First-principles data

| Formula | Space group | Case | observed | Theory | Remark | Result |
|---|---|---|---|---|---|---|
| tetragonal ordered CaZn2Ge0.5Si1.5 | P-4m2 | neutral missing Zn atom (site 1 of 3), 30-atom cell | - | HSE06 hybrid DFT | - | density of states within about 0.4 eV of the Fermi energy 0.203 states/eV per atom |
| monoclinic ordered Al1.5Ga0.5S2Se | Cm | - | - | DFT (PBEsol) | - | average volume per atom 24 Å^3/atom |
| monoclinic BiIn4La3O12 | Pm | - | - | SevenNet-0 (machine-learned potential) | - | GH 46.56 GPa; polycrystalline Young's modulus (Hill) 125.2 GPa; maximum zone-centre vibrational frequency of the computational cell 545.7 1/cm; LaInO3–BiInO3 mixing energy (Pnma endmembers as reference) 6.932 meV atom⁻¹; Poisson's ratio (Hill) 0.344; polycrystalline longitudinal elastic wave velocity vl 5.166 km s⁻¹ |
| γ-O7Si2Y2 | - | B substituting for Si, 1 in 8 | - | BEEF-vdW | doubtful: it includes the strain energy of another functional's geometry | substitution energy 4.2 eV |
| trigonal ordered HfTaS0.5Se3.5 | P3m1 | neutral native Ta interstitial, 36-atom cell | - | r2SCAN meta-GGA | - | density of states within about 0.4 eV of the Fermi energy 0.468 states/eV per atom |
| cubic In7Pd3 | Im-3m | Hf substituting for In (7-fold site), 1 in 28 | - | r2SCAN meta-GGA | - | density of states within about 0.4 eV of the Fermi energy 0.245 states/eV per atom |
| zircon-type GdO4V(100) | - | 3.6 Å film | - | DFT (PBEsol) | - | calculated bandgap 3.1 eV |
| tetragonal ordered Sr0.75Ca0.25S | P4/mmm | N substituting for S (next to 6 Sr), 1 in 16 | - | DFT (PBEsol) | - | total magnetic moment per cell 1 Bohr magnetons; largest single-site spin moment (m_max) 0.821 Bohr magnetons |
| trigonal CuScSe2 | P3m1 | - | CuScSe2 (trigonal, P-3): density = 5.39 g/cm³ (X-ray) | HSE06 hybrid DFT | - | a 3.919 Å; c lattice constant 6.387 Å; D_calc 5.208 g/cm^3; avg. NN distance rNN 2.482 Å; minimum nearest-neighbour distance 2.401 Å |
| monoclinic Co2Mn4Pd3 | C2/m | - | - | optB88-vdW | doubtful: it includes the strain energy of another functional's geometry | formation energy 0.1 eV per atom |
| ScAl2B6 | P6/mmm | neutral B vacancy, 54-atom cell, from the pure elements | - | r2SCAN+D3(BJ) | - | energy of formation 2.7 eV |
| MoSi2-type AlCr2 | - | Ta substituting for Cr, 1 in 18 | - | DFT (PBEsol) | - | substitution energy 0.8 eV |
| Ag2BiSbO2S2 | Imma | - | - | rev-vdW-DF2 | - | formation energy -0.7 eV per atom |
| inverse perovskite OSnSr3 | - | As substituting for Sn, 1 in 7 | - | r2SCAN+rVV10 | - | substitution energy -0.1 eV |
| ordered GaSe0.5S0.5 | - | Bi substituting for Se in a sheet, 1 in 8 | - | DFT (PBEsol) | - | substitution energy 2.5 eV |
| ZrSiP2 | Pm | - | - | DFT (PBEsol) | - | density of states within about 0.4 eV of the Fermi energy 0.084 states/eV per atom; GH 90.03 GPa; polycrystalline Young's modulus (Hill) 218.5 GPa; Poisson's ratio (Hill) 0.213 |
| K2AgVSe4 | Fddd | (100) surface, 4.4 Å film | - | PET-OMat-S (machine-learned potential) | - | surface energy 0.7 J/m2 |
| Sr4SbBr5 | C2/m | (100) surface, 9.2 Å film | - | BEEF-vdW | - | calculated Eg (direct) 1.623 eV |
| rhombohedral GeSi11 | R3 | In substituting for Ge, 1 in 4 | - | vdW-DF3-opt2 | - | calculated largest gap near EF 0.338 eV; calculated E_LUMO − E_HOMO 0.000 eV |
| GdNbO4 | C2/c | Cu substituting for Nb, 25% Cu | - | PBEsol+DMFT | - | maximum PM-phase persistent d-shell moment 0.000 Bohr magnetons; instantaneous d-shell moment (maximum over sites) 0.867 Bohr magnetons |
| rhombohedral Cu5Mo | R-3c | neutral missing Cu atom (next to 9 Cu and 3 Mo), 36-atom cell | - | HSE06 hybrid DFT | - | density of states within about 0.4 eV of the Fermi energy 0.549 states/eV per atom |
| Mo2GaC MAX phase | P63/mmc | Cl substituting for C, 1 in 8 | - | BEEF-vdW | - | density of states within about 0.4 eV of the Fermi energy 0.574 states/eV per atom |
| tetragonal AlMn | P4/mmm | - | AlMn (τ, P4/mmm): ordered moment = 1.94 μB (for Mn) | DFT (PBEsol) | - | density of states within about 0.4 eV of the Fermi energy 0.595 states/eV per atom; electron spin polarization in an energy window around EF -39.59 %; largest single-site spin moment (m_max) 2.317 Bohr magnetons |
| MgRh4In3 | I4/mmm | neutral Mg-on-In antisite (site 1 of 2), 32-atom cell, from the pure elements | - | DFT (PBEsol) | - | energy of formation 0.1 eV |